Relaxed structures from a DFT study of Sb on As's site at the Ga core of the perfect 60° dislocation in GaAs (F-43m)

They can include metastable forms and reference structures, such as a clean host or a free molecule. Learned potentials proposed many of the starting structures, and made any amorphous part.

The defect in the dipole's cell (As287Ga288Sb), relaxed in r2SCAN:
576
Lattice="18.9511 -19.7375 -0.8986 22.6495 19.7375 0.508 0 0 16.0337" pbc="T T T"
As 24.811 -0.43 -0.228
As 23.008 -3.708 0.012
Ga 18.331 -2.881 -0.002
Ga 25.311 -2.864 0.011
Ga 23.178 -6.172 0.141
As 16.096 -3.756 0.086
As 20.646 -16.861 0.211
Ga 23.025 -16.029 0.207
As 23.186 -13.563 0.236
As 25.599 -10.285 0.231
Ga 20.927 -9.453 0.223
As 20.872 -6.992 0.163
As 27.945 -6.944 0.206
Ga 16.266 -6.196 0.224
Sb 30.363 -3.393 0.174
Ga 16.131 -16.03 0.269
As 16.278 -13.578 0.328
Ga 25.549 -12.774 0.252
Ga 18.582 -12.739 0.266
As 18.623 -10.284 0.267
Ga 27.942 -9.456 0.27
Ga 30.305 -6.093 0.274
Ga 14.068 -9.481 0.387
As 14.01 -7.059 0.391
Ga 11.642 -3.02 0.417
As 11.136 -0.646 0.386
As 11.783 -10.289 0.513
Ga 33.011 -2.694 0.506
Ga 9.473 -6.371 0.622
As 7.16 -7.05 0.727
As 9.469 -3.989 0.746
As 40.431 -0.436 0.665
As 33.551 -0.279 0.738
Ga 35.945 0.463 0.694
As 36.471 2.881 0.839
Ga 5.17 -2.858 0.877
Ga 1.201 0.441 1.049
Ga 32.134 3.972 1.009
Ga 34.443 7.043 0.962
As 5.709 -0.441 1.074
Ga 8.134 0.328 1.068
As 8.821 2.741 1.139
As 29.899 3.109 1.147
As 32.129 6.36 1.062
Ga 27.559 7.075 1.242
Ga 29.812 10.28 1.166
Ga 11.355 3.447 1.265
As 11.313 5.999 1.25
Ga 13.65 6.918 1.327
As 13.656 9.439 1.276
As 27.52 9.495 1.259
Ga 16 10.267 1.35
Ga 25.331 13.588 1.342
Ga 25.436 3.75 1.416
As 18.402 6.151 1.408
As 25.308 6.193 1.355
Ga 20.707 6.982 1.404
As 20.667 9.444 1.378
Ga 22.97 10.282 1.353
As 23.026 12.739 1.382
As 16.067 12.757 1.355
Ga 18.427 13.558 1.399
As 25.504 16.04 1.421
As 14.442 -0.546 1.544
As 16.249 2.832 1.462
As 23.204 2.862 1.506
Ga 18.55 3.685 1.492
As 18.63 16.022 1.461
Ga 21.002 16.865 1.468
Ga 16.67 0.384 1.667
Ga 23.61 0.423 1.736
As 21.356 -0.441 1.751
As 28.246 -0.326 1.803
As 19.513 -3.718 2.024
Ga 21.787 -2.881 1.986
As 26.57 -3.656 2.078
Ga 14.929 -2.931 2.072
Ga 30.268 0.901 2.067
Ga 19.54 -16.023 2.224
Ga 22.039 -12.735 2.242
As 22.091 -10.269 2.23
Ga 24.421 -9.455 2.225
As 17.418 -7.015 2.228
As 24.386 -6.978 2.161
Ga 19.696 -6.172 2.159
Ga 26.715 -6.14 2.188
Ga 28.877 -2.727 2.218
As 17.204 -16.882 2.261
As 19.71 -13.564 2.263
Ga 15.181 -12.729 2.347
As 29.116 -10.324 2.294
Ga 17.482 -9.46 2.277
As 31.483 -6.914 2.323
As 15.198 -10.295 2.376
Ga 12.869 -6.266 2.413
As 12.747 -3.854 2.4
Ga 10.638 -9.521 2.54
Ga 33.859 -6.126 2.454
As 34.053 -3.638 2.527
As 10.612 -7.124 2.599
Ga 36.477 -2.862 2.583
As 36.984 -0.429 2.69
Ga 39.362 0.422 2.681
Ga 6.072 -6.208 2.756
Ga 8.459 -3.096 2.792
Ga 32.578 0.733 2.781
As 6.157 -3.777 2.856
Ga 35.463 3.791 2.864
As 35.539 6.213 2.945
As 2.273 -0.415 3.047
As 33.17 3.089 2.982
As 9.047 -0.73 3.095
Ga 4.65 0.435 3.077
As 5.205 2.862 3.107
Ga 7.652 3.617 3.138
Ga 30.994 7.117 3.09
As 30.963 9.517 3.147
Ga 28.756 3.905 3.169
As 7.758 6.109 3.162
As 28.715 6.312 3.229
Ga 10.137 6.885 3.234
As 12.665 2.702 3.308
As 24.109 9.458 3.349
Ga 12.491 10.301 3.269
Ga 26.391 10.306 3.28
As 26.424 12.741 3.329
Ga 13.142 0.232 3.425
As 26.584 2.934 3.432
Ga 14.985 3.633 3.423
As 14.876 6.119 3.355
As 21.878 6.161 3.414
Ga 17.203 6.964 3.399
Ga 24.155 7.01 3.364
As 17.178 9.442 3.363
Ga 19.506 10.263 3.382
As 19.572 12.729 3.4
Ga 21.901 13.566 3.396
Ga 24.435 16.889 3.441
As 19.76 2.858 3.521
Ga 22.033 3.705 3.494
As 22.101 16.023 3.462
As 17.893 -0.447 3.72
Ga 20.151 0.411 3.714
Ga 27.019 0.525 3.745
As 24.81 -0.429 3.786
As 22.996 -3.709 4.026
Ga 18.33 -2.881 4.006
Ga 25.294 -2.869 4.033
Ga 23.176 -6.173 4.15
As 16.096 -3.756 4.094
As 20.647 -16.86 4.22
Ga 23.027 -16.026 4.216
As 23.189 -13.559 4.245
As 25.605 -10.276 4.239
Ga 20.925 -9.454 4.231
As 20.871 -6.993 4.172
As 27.955 -6.923 4.217
Ga 16.265 -6.196 4.232
As 30.326 -3.432 4.225
Ga 16.125 -16.035 4.277
As 16.275 -13.581 4.336
Ga 25.553 -12.768 4.26
Ga 18.579 -12.741 4.275
As 18.622 -10.286 4.276
Ga 27.952 -9.444 4.279
Ga 30.294 -5.993 4.282
Ga 14.067 -9.481 4.396
As 14.01 -7.059 4.4
Ga 11.642 -3.02 4.425
As 11.136 -0.646 4.394
As 11.783 -10.289 4.521
Ga 32.88 -2.731 4.506
Ga 9.473 -6.371 4.631
As 7.16 -7.05 4.735
As 40.434 -0.436 4.676
As 33.505 -0.312 4.745
Ga 35.919 0.448 4.702
As 9.469 -3.989 4.754
As 36.462 2.87 4.848
Ga 5.17 -2.858 4.886
Ga 32.135 3.971 5.018
Ga 34.443 7.043 4.971
As 5.709 -0.441 5.083
Ga 8.134 0.328 5.077
Ga 1.203 0.442 5.059
As 8.821 2.741 5.147
As 32.129 6.359 5.07
As 29.9 3.108 5.153
Ga 29.812 10.281 5.174
Ga 11.355 3.446 5.274
As 11.313 5.998 5.259
Ga 13.651 6.914 5.338
Ga 27.559 7.076 5.251
As 13.66 9.433 5.291
As 27.52 9.495 5.268
Ga 25.433 3.755 5.43
As 18.401 6.151 5.417
As 25.307 6.197 5.366
Ga 20.707 6.983 5.413
As 20.667 9.444 5.386
Ga 16.002 10.269 5.359
Ga 22.97 10.283 5.361
As 23.027 12.739 5.391
As 16.065 12.758 5.365
Ga 18.427 13.556 5.409
Ga 25.331 13.588 5.35
As 25.504 16.04 5.43
As 16.248 2.832 5.471
As 23.202 2.863 5.515
Ga 18.549 3.686 5.5
As 18.638 16.019 5.477
Ga 21.007 16.864 5.481
As 14.441 -0.546 5.552
Ga 16.669 0.384 5.676
Ga 23.607 0.424 5.745
As 21.353 -0.44 5.761
As 28.265 -0.355 5.786
As 19.509 -3.718 6.035
Ga 21.781 -2.881 5.998
As 26.596 -3.655 6.072
Ga 14.928 -2.931 6.08
Ga 28.942 -2.771 6.148
Ga 30.263 0.902 6.082
Ga 19.538 -16.023 6.232
Ga 22.039 -12.735 6.25
As 22.091 -10.269 6.238
Ga 24.421 -9.454 6.233
As 17.418 -7.015 6.236
As 24.385 -6.977 6.17
Ga 19.695 -6.173 6.168
Ga 26.711 -6.135 6.195
As 17.201 -16.882 6.269
As 19.709 -13.564 6.272
As 29.117 -10.32 6.303
Ga 17.482 -9.461 6.285
As 31.475 -6.888 6.316
Ga 15.18 -12.73 6.355
As 15.197 -10.296 6.385
Ga 12.868 -6.266 6.422
As 12.746 -3.854 6.408
Ga 10.637 -9.522 6.548
Ga 33.853 -6.122 6.463
As 34.016 -3.636 6.516
As 10.611 -7.124 6.607
Ga 36.455 -2.862 6.58
As 36.972 -0.431 6.696
Ga 39.356 0.422 6.687
Ga 6.073 -6.208 6.764
Ga 8.46 -3.096 6.801
Ga 32.568 0.732 6.794
As 6.159 -3.777 6.864
Ga 35.462 3.79 6.872
As 33.17 3.087 6.99
As 35.538 6.211 6.953
As 9.047 -0.729 7.103
As 2.274 -0.415 7.057
Ga 4.651 0.436 7.086
As 5.206 2.863 7.116
Ga 7.653 3.619 7.146
Ga 30.993 7.116 7.098
Ga 28.756 3.903 7.175
As 7.759 6.111 7.17
As 28.715 6.31 7.237
Ga 10.138 6.887 7.242
As 30.962 9.517 7.156
As 12.665 2.702 7.316
Ga 12.486 10.316 7.268
Ga 26.392 10.306 7.288
As 26.425 12.741 7.338
Ga 13.143 0.231 7.435
As 26.591 2.917 7.433
Ga 14.985 3.631 7.433
As 14.877 6.117 7.365
As 21.878 6.161 7.422
Ga 17.203 6.964 7.408
Ga 24.154 7.013 7.373
As 17.179 9.442 7.372
As 24.109 9.46 7.358
Ga 19.507 10.263 7.391
As 19.572 12.728 7.41
Ga 21.901 13.564 7.405
As 19.759 2.858 7.53
Ga 22.031 3.705 7.503
As 22.104 16.022 7.473
Ga 24.437 16.889 7.451
As 17.891 -0.448 7.728
Ga 20.148 0.411 7.722
Ga 27.036 0.5 7.737
As 24.815 -0.432 7.789
As 23.007 -3.708 8.028
Ga 18.326 -2.882 8.015
Ga 25.311 -2.87 8.031
As 16.093 -3.757 8.103
As 20.646 -16.86 8.228
Ga 23.026 -16.026 8.224
As 25.606 -10.275 8.248
Ga 20.926 -9.454 8.24
As 20.87 -6.993 8.18
As 27.956 -6.92 8.223
Ga 16.265 -6.196 8.24
Ga 23.176 -6.172 8.158
As 30.335 -3.435 8.204
Ga 16.123 -16.035 8.286
As 16.275 -13.581 8.345
As 23.189 -13.559 8.253
Ga 25.553 -12.767 8.269
Ga 18.579 -12.741 8.283
As 18.622 -10.286 8.284
Ga 27.952 -9.441 8.287
Ga 30.298 -5.993 8.289
Ga 14.067 -9.481 8.404
As 14.009 -7.06 8.408
Ga 11.643 -3.021 8.434
As 11.136 -0.646 8.402
As 11.783 -10.289 8.529
Ga 32.878 -2.737 8.514
Ga 9.473 -6.371 8.639
As 7.16 -7.05 8.743
As 40.429 -0.436 8.682
Ga 35.914 0.446 8.712
As 9.469 -3.989 8.763
As 33.502 -0.315 8.754
Ga 5.173 -2.857 8.894
As 36.46 2.869 8.856
Ga 32.135 3.971 9.026
Ga 34.442 7.043 8.979
As 5.71 -0.441 9.091
Ga 8.135 0.329 9.085
Ga 1.201 0.442 9.066
As 32.129 6.359 9.078
As 8.822 2.742 9.155
As 29.9 3.11 9.161
Ga 29.812 10.28 9.182
Ga 11.355 3.447 9.282
As 11.314 6 9.267
Ga 13.649 6.92 9.344
Ga 27.559 7.074 9.259
As 13.656 9.443 9.292
As 27.52 9.494 9.276
Ga 25.436 3.75 9.428
As 18.402 6.151 9.425
As 25.308 6.193 9.371
Ga 20.707 6.982 9.422
As 20.668 9.443 9.395
Ga 16 10.271 9.366
Ga 22.971 10.282 9.371
As 23.028 12.738 9.399
As 16.063 12.76 9.372
Ga 18.424 13.557 9.415
Ga 25.332 13.588 9.359
As 25.508 16.039 9.438
As 16.249 2.83 9.479
As 23.204 2.862 9.52
Ga 18.549 3.685 9.509
As 18.623 16.021 9.477
Ga 20.999 16.865 9.484
As 14.441 -0.547 9.561
Ga 16.669 0.383 9.685
Ga 23.608 0.422 9.747
As 21.353 -0.44 9.765
As 28.265 -0.355 9.79
As 19.509 -3.719 10.039
Ga 21.781 -2.882 9.999
As 26.596 -3.655 10.076
Ga 14.928 -2.932 10.09
Ga 28.943 -2.772 10.122
Ga 30.263 0.903 10.084
Ga 19.538 -16.023 10.24
As 22.091 -10.269 10.246
Ga 24.421 -9.454 10.241
As 17.417 -7.015 10.245
As 24.385 -6.978 10.177
Ga 19.695 -6.173 10.176
Ga 26.711 -6.135 10.201
As 17.201 -16.882 10.277
As 19.709 -13.564 10.28
Ga 22.039 -12.735 10.258
As 29.117 -10.32 10.31
Ga 17.481 -9.461 10.293
As 31.475 -6.888 10.325
Ga 15.18 -12.73 10.363
As 15.197 -10.296 10.393
Ga 12.868 -6.266 10.43
As 12.746 -3.854 10.418
Ga 33.853 -6.123 10.472
As 34.016 -3.637 10.525
Ga 10.637 -9.521 10.557
As 10.612 -7.124 10.616
Ga 36.455 -2.862 10.588
As 36.972 -0.431 10.704
Ga 39.355 0.422 10.695
Ga 6.073 -6.208 10.772
Ga 8.46 -3.096 10.809
Ga 32.568 0.732 10.802
As 6.159 -3.777 10.873
Ga 35.462 3.79 10.88
As 33.169 3.087 10.998
As 35.538 6.212 10.961
As 9.047 -0.729 11.111
As 2.274 -0.415 11.063
Ga 4.651 0.436 11.093
As 5.206 2.863 11.124
Ga 30.994 7.117 11.106
Ga 7.653 3.618 11.154
Ga 28.759 3.903 11.185
As 7.759 6.111 11.179
As 28.716 6.311 11.246
As 30.962 9.517 11.164
As 12.665 2.702 11.324
Ga 10.138 6.887 11.25
Ga 12.486 10.316 11.275
Ga 26.392 10.305 11.297
As 26.425 12.74 11.346
Ga 13.142 0.231 11.443
As 26.588 2.927 11.437
Ga 14.985 3.631 11.439
As 14.878 6.116 11.369
As 21.879 6.16 11.431
Ga 17.203 6.964 11.415
Ga 24.157 7.009 11.38
As 17.179 9.442 11.378
As 24.11 9.457 11.367
Ga 19.507 10.262 11.398
As 19.573 12.728 11.415
Ga 21.902 13.564 11.412
As 19.761 2.857 11.538
Ga 22.034 3.704 11.51
As 22.105 16.022 11.474
Ga 24.438 16.889 11.456
As 17.893 -0.448 11.737
Ga 20.152 0.41 11.729
Ga 27.023 0.516 11.73
As 24.81 -0.43 11.791
As 22.997 -3.71 12.03
Ga 18.331 -2.881 12.023
Ga 25.295 -2.871 12.027
As 16.096 -3.756 12.111
As 20.647 -16.86 12.235
Ga 23.027 -16.026 12.232
Ga 20.925 -9.454 12.248
As 20.87 -6.994 12.188
As 27.954 -6.923 12.228
Ga 16.265 -6.196 12.249
Ga 23.176 -6.173 12.165
As 30.325 -3.432 12.181
Ga 16.125 -16.035 12.295
As 23.189 -13.559 12.261
Ga 25.553 -12.768 12.277
Ga 18.579 -12.741 12.292
As 18.621 -10.286 12.292
As 25.605 -10.276 12.256
Ga 27.952 -9.444 12.296
Ga 30.293 -5.993 12.296
As 16.275 -13.581 12.353
Ga 14.068 -9.481 12.412
As 14.01 -7.059 12.417
Ga 11.643 -3.021 12.443
As 11.136 -0.646 12.411
As 11.784 -10.288 12.538
Ga 32.882 -2.734 12.523
Ga 9.473 -6.371 12.648
As 40.434 -0.436 12.687
Ga 35.92 0.448 12.722
As 7.16 -7.05 12.752
As 9.469 -3.989 12.771
As 33.506 -0.313 12.762
Ga 5.17 -2.858 12.902
As 36.462 2.871 12.864
Ga 32.136 3.974 13.034
Ga 34.443 7.044 12.987
As 5.709 -0.442 13.099
Ga 8.134 0.328 13.093
Ga 1.203 0.442 13.072
As 32.129 6.362 13.087
As 8.821 2.74 13.164
As 29.902 3.11 13.172
Ga 29.812 10.28 13.191
Ga 11.355 3.446 13.29
As 11.313 5.997 13.275
Ga 13.651 6.913 13.348
Ga 27.559 7.075 13.267
As 13.661 9.431 13.293
As 27.52 9.494 13.285
Ga 25.438 3.746 13.441
As 18.402 6.151 13.433
As 25.31 6.19 13.381
Ga 20.707 6.982 13.43
As 20.667 9.443 13.403
Ga 16.002 10.269 13.373
Ga 22.971 10.282 13.378
As 23.027 12.738 13.407
As 16.066 12.758 13.379
Ga 18.428 13.555 13.421
Ga 25.331 13.588 13.367
As 25.504 16.04 13.446
As 16.249 2.832 13.487
As 23.204 2.862 13.53
Ga 18.55 3.685 13.517
As 18.641 16.019 13.475
Ga 21.009 16.864 13.487
As 14.442 -0.546 13.569
Ga 16.67 0.384 13.693
As 21.357 -0.441 13.775
As 28.246 -0.316 13.779
Ga 23.611 0.423 13.754
As 19.514 -3.718 14.05
Ga 21.787 -2.882 14.01
Ga 28.877 -2.722 14.043
As 26.569 -3.656 14.068
Ga 14.929 -2.931 14.097
Ga 30.268 0.901 14.094
Ga 19.54 -16.023 14.248
Ga 24.42 -9.456 14.25
As 24.385 -6.978 14.186
Ga 19.696 -6.172 14.185
Ga 26.713 -6.14 14.206
As 17.204 -16.882 14.285
As 19.71 -13.564 14.288
Ga 22.039 -12.735 14.266
As 22.091 -10.27 14.254
As 29.117 -10.324 14.319
Ga 17.482 -9.46 14.302
As 17.419 -7.015 14.253
As 31.486 -6.916 14.317
Ga 15.181 -12.729 14.372
As 15.198 -10.295 14.401
Ga 12.868 -6.266 14.439
As 12.747 -3.854 14.426
Ga 33.86 -6.124 14.481
As 34.056 -3.635 14.52
Ga 10.637 -9.522 14.565
As 10.612 -7.124 14.625
Ga 36.481 -2.864 14.583
As 36.985 -0.43 14.71
Ga 39.362 0.422 14.701
Ga 6.072 -6.208 14.781
Ga 8.459 -3.097 14.818
Ga 32.577 0.731 14.811
As 6.157 -3.777 14.881
Ga 35.462 3.791 14.888
As 33.169 3.089 15.006
As 35.539 6.213 14.97
As 9.047 -0.73 15.12
As 2.272 -0.416 15.072
Ga 4.65 0.435 15.102
As 5.205 2.862 15.132
Ga 30.994 7.117 15.115
Ga 7.652 3.617 15.162
Ga 28.758 3.904 15.193
As 7.758 6.109 15.187
As 30.962 9.517 15.173
As 12.665 2.702 15.333
As 28.715 6.311 15.254
Ga 10.137 6.885 15.258
Ga 12.493 10.3 15.273
Ga 26.392 10.306 15.305
Ga 14.985 3.632 15.448
As 14.876 6.118 15.38
As 21.878 6.16 15.439
Ga 17.203 6.964 15.423
Ga 24.156 7.01 15.388
As 17.178 9.442 15.388
As 24.11 9.458 15.375
Ga 19.506 10.263 15.407
As 19.572 12.729 15.425
As 26.424 12.741 15.354
Ga 21.901 13.565 15.421
Ga 13.143 0.232 15.451
As 19.76 2.857 15.546
As 26.591 2.921 15.453
Ga 22.033 3.704 15.519
As 22.101 16.023 15.486
Ga 24.435 16.889 15.466
As 17.894 -0.447 15.745
Ga 20.152 0.41 15.738
Ga 27.028 0.505 15.758
